Calculated properties

Ta2Mo4RuIr (Pmmm) | PET-OMat-S (machine-learned potential) | V/N 16 Å³ per atom
Sb2STe2 (P2/m), freestanding sheet, 3-layer stack | r2SCAN+D3(BJ) (remark: doubtful: differences from other cells or methods may come from unequal k-meshes, smearings or other settings) | cleavage energy 0.3 J/m²
TaMnCo2 (Fm-3m) | HSE06 | calculated band-gap energy 0.0 eV
ordered Cs0.5Rb0.25K0.25CdP (C2/m) | MS-PBEl (remark: doubtful: it includes the strain energy of another functional's geometry) | E_f -0.3 eV/atom
CaIrO3(0001) surface (R-3), 9.7-Å-thick slab | PBEsol+SOC (remark: doubtful: it includes the strain energy of another functional's geometry) | surface energy per unit area 0.6 J/m²
Co3Cu(11-20) surface (R-3m), 4.9-Å-thick slab | r2SCAN | surface energy per unit area 2.4 J/m²
LaRhSn3 (I4mm), neutral missing La atom, 25-atom supercell, referenced to the pure elements | PBEsol | defect formation enthalpy ΔH_f 3.4 eV
YMn2GeSi (I4mm) | r2SCAN | average DOS within approximately ±0.2 eV of the Fermi level 0.513 states/eV per atom | degree of spin polarisation around E_F -36.74 % | largest atomic spin magnetic moment 2.392 μ_B
Ti4C2SbP (P-6m2) | MS-PBEl | average DOS within approximately ±0.4 eV of the Fermi level 0.475 states/eV per atom
Mg3Zr2Ga3 (Pmmm), Ag at the Mg position (site 1 of 3), site fraction 1/12 | r2SCAN | unit-cell parameter a 4.020 angstrom | b lattice parameter 4.219 angstrom | c 8.736 angstrom | average distance from the impurity site to the 12 nearest atoms 2.963 angstrom | ΔV_atom/V_atom -0.473 %
InGa3N3As (Cm) | PBEsol | lowest zone-center optical phonon frequency (negative if imaginary) 70.05 cm^-1
CaLa4Y (P4/mmm) | PBEsol | lowest zone-center optical phonon frequency (negative if imaginary) 37.45 cm^-1